First-principles data

crystal & space group & method & remark & enthalpy of mixing ΔH$_{mix}$ from the C2/m end members Ba$_5$SrO$_6$ and Ba$_5$SrS$_6$ [meV per atom] \\
\hline
Ba5SrS4O2 & C2/m & DFT (r2SCAN) & doubtful: the cell and its end members may not have kept one structure & 98.43 \\